DFT results

tetragonal Li<sub>4</sub>MnTe<sub>4</sub> in I-42m
functional: DFT-r2SCAN
total magnetic moment per atom: 0.33 μ_B/atom

tetragonal MnFeHfSi<sub>2</sub> in I-4m2
functional: DFT-r2SCAN
total magnetic moment per atom: 0.95 μ_B/atom

monoclinic NiGa<sub>2</sub>S<sub>4</sub> in C2/m, -4.5% biaxial strain in the (001) plane
functional: HSE06+D3(BJ)
total magnetic moment per atom: 0.00 μ_B/atom

tetragonal Cs<sub>2</sub>NiCl<sub>5</sub> in P4/mmm
functional: HISS
total magnetic moment per atom: 0.00 μ_B/atom

hexagonal DyZnSi in P-6m2
functional: HISS
total magnetic moment per atom: 1.73 μ_B/atom

tetragonal Mn<sub>4</sub>FePtNi<sub>4</sub> in P4mm
functional: DFT-PBEsol
total magnetic moment per atom: 1.95 μ_B/atom

tetragonal Ca<sub>2</sub>NiO<sub>3</sub>F in P4/nmm
functional: DFT-r2SCAN
total magnetic moment per atom: 0.14 μ_B/atom

Ti8Fe6IrRh in I4/mmm
functional: DFT-r2SCAN
remark: doubtful
total magnetic moment per atom: 0.12 μ_B/atom